amorphous In-Ga-Zn oxide (In:Ga:Zn = 10:1:1), In atom (with a share of the trapped electrons; neighbours O at 2.11, 2.12 and 2.14 Å; H at 2.25 Å; nearest metal In at 2.87 Å; 1.47 Å from the defect) at an O vacancy with one H 2.3 Å away (charge -1; as H on metal; the missing O was bonded to 3 In; the metals nearest to the vacant site are In at 1.5 Å, In at 1.9 Å, In at 2.3 Å, In at 3.1 Å and In at 3.5 Å) | HSE06 on r²SCAN geometries (remark: such values missed their lab check, which had only other elements; a learned potential made the glass; it may ionize in a larger cell; metals trap two of the electrons, and in HSE06 such forms are almost never as stable as charge +1) | QCC C_Q for In-115 -174 MHz | EFG tensor asymmetry 0.44
amorphous mixed oxide of indium, gallium and zinc in the atomic proportions 3:2:1, In atom (bonded to 6 O at 2.11 to 2.36 Å), defect-free, quenched sample 5 | LAK on r²SCAN geometries (remark: such values missed their lab check, which had only other elements; a learned potential made the glass) | QCC C_Q for In-115 130 MHz
amorphous mixed oxide of indium, gallium and zinc in the atomic proportions 3:1:2, In atom (with a share of the trapped electrons; neighbours O at 2.12, 2.23, 2.33, 2.47 and 2.53 Å; nearest metal In at 3.02 Å; 4.18 Å from the defect) at interstitial H (charge -1; as a hydroxyl; nearest metals Zn at 2.4 Å, Zn at 2.5 Å, Ga at 2.9 Å, Ga at 3.2 Å and In at 3.3 Å) | HSE06 on r²SCAN geometries (remark: such values missed their lab check, which had only other elements; a learned potential made the glass; it may ionize in a larger cell; metals trap two of the electrons, and in HSE06 such forms are almost never as stable as charge +1; includes a lasting rearrangement of the glass) | QCC C_Q for In-115 -381 MHz | EFG tensor asymmetry 0.48
amorphous form of In$_{2}$O$_{3}$, In atom (bonded to 6 O; 2.83 Å from the defect) at interstitial H (charge +1; as a hydroxyl; nearest metals In at 2.5 Å, In at 2.6 Å, In at 2.7 Å, In at 2.8 Å and In at 2.9 Å) | r2SCAN (remark: such values missed their lab check, which had only other elements; a learned potential made the glass) | QCC C_Q for In-115 138 MHz | EFG tensor asymmetry 0.51
amorphous In-Zn oxide (In:Zn = 2:1), In atom (bonded to 6 O at 2.07 to 2.42 Å), defect-free, quenched sample 8 | LAK on r²SCAN geometries (remark: such values missed their lab check, which had only other elements; a learned potential made the glass) | QCC C_Q for In-115 166 MHz
amorphous In-Ga-Zn oxide (In:Ga:Zn = 2:1:1), In atom (neighbours O at 2.06, 2.09, 2.14, 2.16 and 2.40 Å; nearest metal Zn at 3.26 Å; 3.02 Å from the defect) at interstitial H (charge +1; as a hydroxyl; nearest metals Zn at 2.6 Å, In at 2.7 Å, In at 3.0 Å, In at 3.0 Å and In at 3.0 Å) | r2SCAN (remark: such values missed their lab check, which had only other elements; a learned potential made the glass; includes a lasting rearrangement of the glass) | QCC C_Q for In-115 169 MHz | EFG tensor asymmetry 0.35
amorphous In-Ga-Zn oxide (In:Ga:Zn = 1:4:1), In atom (bonded to 6 O; to 5 O without the defect; 2.74 Å from the defect) at interstitial H (charge -1; as a hydroxyl; nearest metals Ga at 2.5 Å, Ga at 2.7 Å, In at 2.7 Å, In at 2.7 Å and Zn at 2.8 Å) | LAK on r²SCAN geometries (remark: such values missed their lab check, which had only other elements; a learned potential made the glass; metals trap two of the electrons, and in HSE06 such forms are almost never as stable as charge +1; includes a lasting rearrangement of the glass; the sign means little, as η is near 1) | QCC C_Q for In-115 -137 MHz
amorphous In-Ga-Zn oxide (In:Ga:Zn = 2:1:2), In atom (bonded to 5 O; 3.36 Å from the defect) at interstitial H (charge -1; as a hydroxyl; nearest metals Zn at 2.5 Å, In at 2.7 Å, In at 2.8 Å, In at 3.0 Å and Zn at 3.1 Å) | LAK on r²SCAN geometries (remark: such values missed their lab check, which had only other elements; a learned potential made the glass; metals trap two of the electrons, and in HSE06 such forms are almost never as stable as charge +1; includes a lasting rearrangement of the glass) | QCC C_Q for In-115 -66 MHz
amorphous mixed oxide of indium, gallium and zinc in the atomic proportions 2:3:1, In atom (bonded to 5 O at 2.06 to 2.18 Å), defect-free, quenched sample 7 | LAK on r²SCAN geometries (remark: such values missed their lab check, which had only other elements; a learned potential made the glass) | QCC C_Q for In-115 108 MHz
amorphous In-Ga-Zn oxide (In:Ga:Zn = 1:3:2), In atom (bonded to 6 O; 3.61 Å from the defect) at interstitial H (charge -1; as a hydroxyl; nearest metals Zn at 2.3 Å, Zn at 2.4 Å, Ga at 2.6 Å, In at 2.6 Å and In at 3.0 Å) | r2SCAN (remark: such values missed their lab check, which had only other elements; a learned potential made the glass; metals trap two of the electrons, and in HSE06 such forms are almost never as stable as charge +1) | QCC C_Q for In-115 113 MHz | EFG tensor asymmetry 0.70
amorphous In-Ga-Zn oxide (In:Ga:Zn = 4:1:1), In atom (bonded to 6 O; 2.75 Å from the defect) at interstitial H (charge -1; as a hydroxyl; nearest metals In at 2.5 Å, In at 2.7 Å, In at 2.8 Å, In at 3.2 Å and In at 3.3 Å) | HSE06 on r²SCAN geometries (remark: such values missed their lab check, which had only other elements; a learned potential made the glass; metals trap two of the electrons, and in HSE06 such forms are almost never as stable as charge +1; includes a lasting rearrangement of the glass) | QCC C_Q for In-115 224 MHz
non-crystalline In-Zn oxide of metal composition In:Zn = 5:1, In atom (bonded to 5 O; 3.64 Å from the defect) at an O vacancy (charge +2; the missing O was bonded to 2 In and 1 Zn; nearest metals Zn at 2.3 Å, In at 2.3 Å, In at 2.5 Å, Zn at 3.0 Å and Zn at 3.1 Å) | HSE06 on r²SCAN geometries (remark: such values missed their lab check, which had only other elements; a learned potential made the glass; the sign means little, as η is near 1) | QCC C_Q for In-115 160 MHz
non-crystalline In-Ga oxide of metal composition In:Ga = 2:1, In atom (bonded to 5 O; to 6 O without the defect; 3.98 Å from the defect) at an O vacancy (charge 0; the missing O was bonded to 2 In and 1 Ga; nearest metals Ga at 1.5 Å, In at 1.9 Å, In at 2.4 Å, In at 3.2 Å and Ga at 3.3 Å) | r2SCAN (remark: such values missed their lab check, which had only other elements; a learned potential made the glass) | QCC C_Q for In-115 258 MHz | EFG tensor asymmetry 0.30
low-density non-crystalline InGaZnO$_{4}$ (mass density 4.75 g/cm³), In atom (bonded to 5 O; 2.48 Å from the defect) at interstitial H (charge -1; as a hydroxyl; nearest metals In at 2.5 Å, Zn at 2.7 Å, Zn at 2.7 Å, In at 3.6 Å and Ga at 3.6 Å) | LAK on r²SCAN geometries (remark: such values missed their lab check, which had only other elements; a learned potential made the glass; metals trap two of the electrons, and in HSE06 such forms are almost never as stable as charge +1) | QCC C_Q for In-115 162 MHz
non-crystalline In-Ga oxide of metal composition In:Ga = 3:1, In atom (bonded to 5 O; 2.49 Å from the defect) at interstitial H (charge -1; as a hydroxyl; nearest metals In at 2.5 Å, In at 2.5 Å, In at 2.6 Å, In at 2.8 Å and In at 3.2 Å) | LAK on r²SCAN geometries (remark: such values missed their lab check, which had only other elements; a learned potential made the glass; metals trap two of the electrons, and in HSE06 such forms are almost never as stable as charge +1; includes a lasting rearrangement of the glass) | QCC C_Q for In-115 328 MHz
non-crystalline In-Ga oxide of metal composition In:Ga = 1:1, In atom (bonded to 6 O at 2.05 to 2.43 Å) (the lower in coupling of 2 such), defect-free, quenched sample 7 | r²SCAN with semicore states (remark: such values missed their lab check, which had only other elements; a learned potential made the glass) | QCC C_Q for In-115 -393 MHz
amorphous In-Zn oxide (In:Zn = 1:5), In atom (bonded to 5 O and 1 H; to 6 O without the defect; 2.08 Å from the defect) at an O vacancy holding one H (charge -1; as H on metal; the missing O was bonded to 2 In and 2 Zn; nearest metals Zn at 1.8 Å, In at 2.3 Å, In at 2.4 Å, Zn at 2.7 Å and Zn at 3.6 Å) | HSE06 on r²SCAN geometries (remark: such values missed their lab check, which had only other elements; a learned potential made the glass; it may ionize in a larger cell; metals trap two of the electrons, and in HSE06 such forms are almost never as stable as charge +1) | QCC C_Q for In-115 -358 MHz
amorphous In-Ga-Zn oxide (In:Ga:Zn = 3:1:1), In atom (bonded to 5 O; 3.83 Å from the defect) at interstitial H (charge -1; as H on metal; nearest metals In at 1.9 Å, In at 2.0 Å, Zn at 2.7 Å, Ga at 2.9 Å and In at 3.4 Å) | LAK on r²SCAN geometries (remark: such values missed their lab check, which had only other elements; a learned potential made the glass; usually not the lowest form at this charge) | QCC C_Q for In-115 116 MHz
amorphous mixed oxide of indium, gallium and zinc in the atomic proportions 1:2:1, In atom (bonded to 4 O; to 6 O without the defect; 3.44 Å from the defect) at an O vacancy (charge +2; the missing O was bonded to 1 In and 2 Ga; nearest metals Ga at 2.1 Å, Ga at 2.3 Å, In at 3.2 Å, In at 3.4 Å and Ga at 3.5 Å) | HSE06 on r²SCAN geometries (remark: such values missed their lab check, which had only other elements; a learned potential made the glass; the structure isn't a minimum in HSE06; includes a lasting rearrangement of the glass) | QCC C_Q for In-115 -252 MHz
amorphous In-Ga-Zn oxide (In:Ga:Zn = 1:3:6), In atom (bonded to 5 O; 2.55 Å from the defect) at interstitial H (charge -1; as a hydroxyl; nearest metals Zn at 2.4 Å, In at 2.6 Å, Ga at 2.6 Å, Ga at 2.6 Å and Zn at 2.7 Å) | r2SCAN (remark: such values missed their lab check, which had only other elements; a learned potential made the glass; metals trap two of the electrons, and in HSE06 such forms are almost never as stable as charge +1) | QCC C_Q for In-115 147 MHz | EFG tensor asymmetry 0.28
amorphous In-Ga-Zn oxide (In:Ga:Zn = 5:1:3), In atom (bonded to 5 O; 3.83 Å from the defect) at interstitial H (charge +1; as a hydroxyl; nearest metals Zn at 2.4 Å, Zn at 2.5 Å, Zn at 2.5 Å, In at 2.6 Å and In at 2.7 Å) | LAK on r²SCAN geometries (remark: such values missed their lab check, which had only other elements; a learned potential made the glass; the structure isn't a minimum in HSE06; includes a lasting rearrangement of the glass; the sign means little, as η is near 1) | QCC C_Q for In-115 -267 MHz